First-principles data

orthorhombic WMo$_2$ in Cmcm
functional: r²SCAN
plasma frequency: 7.79 eV
root-mean-square Fermi velocity: 8.68 ×10⁵ m/s
product of resistivity and mean free path: 7.43 ×10⁻¹⁶ Ω m²
minimum plasma frequency: 7.66 eV
maximum plasma frequency: 7.97 eV
ρ × λ (best axis): 6.83 ×10⁻¹⁶ Ω m²